Calculated properties

PBE+D3(BJ) predicts that Ge1 S1 Se1 (P3m1) has a crystallographic density D_x of 4.892 g/cm³, an avg. NN distance r_NN of 2.480 Å, a cell parameter a of 3.508 Å, a lattice constant c of 5.850 Å and an average distance from the Ge site to its 6 nearest neighbors of 2.494 Å. Measurements on Ge1 S1 Se1 (β) find a density of 3.6 g/cm³ (phase obtained by shock compression).